Cu2In2S3Se2Zn [Cm, No. 8] by AM05 (remark: doubtful: it includes the strain energy of another functional's geometry) -> mixing enthalpy with respect to Cm Cu2ZnIn2Se5 and Cm Cu2ZnIn2S5 7.912 meV per atom